CaTaO2N [P212121] by r2SCAN, of the electrons alone, at long wavelengths => birefringence 0.413, refractive index 2.505
Na2BaZn [P4mm] by isotropic Eliashberg theory in PBEsol => superconducting temperature by isotropic Eliashberg theory 0.0 K